Calculated properties

(100)-oriented SnMg₂SiAs₄ surface (I-4, No. 82), t_film = 15.0 Å | HISS | electron affinity (EA) 3.50 eV
TaRuFeAl (F-43m), neutral Fe-on-Ta antisite, 32-atom cell | r2SCAN+rVV10 (remark: doubtful: the moment doesn't fit the electron count, so bands are partly filled on this k-mesh) | calculated electronic gap between occupied and empty levels 0.000 eV
HfZrTa2Si2 (I4mm), (100) surface, 5.7 Å film | DFT-HSE06 | density of states N(E) averaged over approximately EF ± 0.2 eV 0.793 states/eV per atom
(001)-oriented Fe₅Cr₂ surface (I4/mmm, No. 139), t_film = 9.6 Å | v2-sregTM | electron work function 4.01 eV
Cu₃Ti₅ (Im-3m, No. 229) | DFT-HSE06 | mean atomic volume 14.9 Å^3/atom
dimagnesium silicide (Mg₂Si) (P-62m, No. 189), (10-10) surface, t_film = 6.1 Å | r2SCAN+rVV10 | electron work function 4.02 eV
Ir₂USi₂ (I4/mmm, No. 139), neutral missing U atom, 30 atoms per supercell | DFT-PBEsol | average outward displacement of the defect's nearest neighbors -0.001 Å | maximum host-atom displacement Δr_max 0.078 Å
Pt2In3 (C2/m) | DFT-r2SCAN | unit cell dimension a 7.909 Å | unit cell dimension b 4.572 Å | c lattice constant 5.563 Å | mass density 12.13 g/cm^3 | mean NN distance 2.731 Å | average distance between In and its 6 nearest neighbours 2.840 Å
Hf₂CSe (R3m, No. 160), Sn replacing Hf (site 1 of 2), 1-in-14 replacement | r2SCAN+SOC (remark: doubtful: it includes the strain energy of another functional's geometry) | energy of substitution 5.29 eV
(110)-oriented Au₂Y₃Ge₄ surface (C2/m, No. 12), t_film = 8.0 Å | DFT-HSE06 | electron work function 3.56 eV
AgRu₄MoNb₂ (P4/mmm, No. 123), neutral Mo-on-Nb antisite (8-fold site), 32 atoms per supercell | DFT-r2SCAN | average outward displacement of the defect's nearest neighbors 0.051 Å | maximum host-atom displacement Δr_max 0.132 Å
La₂AsSe (I4₁/amd, No. 141) | rev-vdW-DF2 (remark: doubtful: it includes the strain energy of another functional's geometry) | E_f -1.86 eV per atom